rev-vdW-DF2 predicts that solid Mn(C9H9S)(CO)3 (molecular crystal, space group P21/m, 2 formula units per primitive cell) has a density of 1.674 g cm⁻³, a lattice constant along the unique axis of 9.081 Å and a lowest zone-centre optical phonon wavenumber of 49 cm-1.

rev-vdW-DF2 gives solid Ga(C13H25N2)(Me)2 (C13H25N2 has SMILES CC(=CC(C)=NC(C)(C)C)[N-]C(C)(C)C) (molecular crystal, space group Fdd2, 2 formula units per primitive cell, hypothetical packing copied from the Al analogue) a density of 1.239 g cm⁻³, a shortest unit-cell edge of 8.037 Å, a middle lattice constant of 17.693 Å and a longest cell axis length of 23.301 Å.

r2SCAN+rVV10 gives polar orthorhombic HfO₂ (space group 29) with cation-site Nd at 6.25% and compensating O vacancies on 1.56% of the O sublattice ((001) film at 0% biaxial strain, one quasi-random Hf30Nd2O63 cell) a density of 10.248 g cm⁻³ and an effective polar optical phonon frequency of 300 cm-1.

r2SCAN+rVV10 predicts that wurtzite-type ZnO containing Y at 4.17% of cation sites and charge-balancing cation vacancies at 2.08% of cation sites (stress-free, one quasi-random Zn45Y2O48 cell) has a density of 5.703 g cm⁻³, an effective polar phonon frequency (⊥ c) of 376 cm-1 and an effective polar-mode frequency along the c-axis of 362 cm-1.

PBEsol gives amorphous Ru60Al15C25 (melt-quenched) (remark: some light atoms bonded to each other; not fully relaxed; a learned potential made the glass) a density of 9.28 g cm⁻³.

rev-vdW-DF2 predicts that solid Cr(C6H6FN)(CO)3 (C6H6FN has SMILES Nc1ccc(F)cc1) (molecular crystal, space group Pnma, 4 formula units per primitive cell) has a density of 1.822 g cm⁻³, a shortest unit-cell edge of 8.197 Å, a middle lattice constant of 8.722 Å, a longest cell axis length of 12.600 Å and a lowest zone-centre optical phonon wavenumber of 30 cm-1.

PBEsol gives random substitution of aluminum by arsenic in cubic Al [Fm-3m] (2.9 per 100 lattice sites) a density of 2.89 g cm⁻³ and a (V − V_perfect)/V_perfect at equal number of lattice sites (uncertainty ≥ 0.5 pp) of 0.4 %.

rev-vdW-DF2 gives solid Ti(C13H21)2H (C13H21 has SMILES Cc1c(C)c(C)[c-](C(C)(C)C)c1C) (molecular crystal, space group P-1, 4 formula units per primitive cell, an ordered model of a disordered crystal) a density of 1.177 g cm⁻³.

r2SCAN+rVV10 predicts that polar orthorhombic (Pca21) HfO₂ with La on 3.12% of the cation sites and P on 3.12% of the cation sites (stress-free, one quasi-random Hf30LaPO64 cell) has a density of 10.117 g cm⁻³ and an effective polar optical phonon frequency of 298 cm-1.

rev-vdW-DF2 predicts that solid Zr(C11H20N3)(iPr-guan)(NMe2)2 (C11H20N3 has SMILES CC(C)(C)n1ccn(C(C)(C)C)c1=[N-]) (molecular crystal, space group P212121, 4 formula units per primitive cell, hypothetical packing copied from the Ti analogue) has a density of 1.215 g cm⁻³, a shortest unit-cell edge of 11.398 Å, a middle lattice constant of 14.378 Å and a longest cell axis length of 18.144 Å.

rev-vdW-DF2 predicts that solid Sr2(iPr-guan)4 (molecular crystal, space group P-1, 2 formula units per primitive cell) has a density of 1.245 g cm⁻³.

PBEsol predicts that random substitution of cobalt by copper in cubic CoSi₂ [Fm-3m] (2.9 per 100 lattice sites, or 9% of the Co sites) has a density of 5.08 g cm⁻³ and a (V − V_perfect)/V_perfect at equal number of lattice sites (uncertainty ≥ 0.5 pp) of 0.6 %.

rev-vdW-DF2 gives solid B3N9Cl6 (SMILES N#[N+]N1[B-](Cl)(Cl)N([N+]#N)[B-](Cl)(Cl)N([N+]#N)[B-]1(Cl)Cl) (molecular crystal, space group P21/c, 4 formula units per primitive cell) a density of 1.921 g cm⁻³, a lattice constant along the unique axis of 14.372 Å and a lowest zone-centre optical phonon wavenumber of 22 cm-1.

rev-vdW-DF2 gives solid Ca(C5Me5)2(C4H10O) (C4H10O has SMILES CCOCC) (molecular crystal, space group P212121, 4 formula units per primitive cell, hypothetical packing copied from the Sr analogue, an ordered model of a disordered crystal) a density of 1.128 g cm⁻³, a shortest unit-cell edge of 8.418 Å, a middle lattice constant of 14.961 Å and a longest cell axis length of 17.990 Å.

PBEsol gives chemical (antisite) disorder in tetragonal FeSi₂ [P4/mmm] (long-range order parameter 0.74, where 1 is ordered and 0 random, begun with parallel moments) (remark: not fully relaxed) a density of 4.96 g cm⁻³ and a (V − V_perfect)/V_perfect at equal number of lattice sites (uncertainty ≥ 0.5 pp) of 2.3 %.

r2SCAN+rVV10 gives Pca2₁ HfO₂ with 12.5% Y on cation sites and compensating vacancies on 3.12% of O sites, dopants filling adjacent cation planes perpendicular to the b axis in turn (stress-free, Hf28Y4O62 cell) a density of 9.761 g cm⁻³ and an effective polar optical phonon frequency of 293 cm-1.